- triclinic BaGa3AlThN6 in No. 1: r²SCAN max. thickness-shear k² 9.2 %, largest thin-film transverse piezoelectric coefficient e31,f 1.82 C/m2, maximum piezoelectric energy-harvesting FOM (e31,f)²/(ε_0ε_r) 17.7 GPa
- Ca2Nb2O7 in Cc: r²SCAN max. thickness-shear k² 23.1 %, largest thin-film transverse piezoelectric coefficient e31,f 5.32 C/m2, maximum piezoelectric energy-harvesting FOM (e31,f)²/(ε_0ε_r) 33.8 GPa
- monoclinic Cs3TaNb2O6F6 in No. 7: r²SCAN max. thickness-shear k² 24.5 %, largest thin-film transverse piezoelectric coefficient e31,f 3.07 C/m2, maximum piezoelectric energy-harvesting FOM (e31,f)²/(ε_0ε_r) 29.9 GPa